Calculated properties

Task: estimate the MS2 result for rhombohedral tetracesium lead hexabromide.
Answer: formation energy -1.66 eV atom⁻¹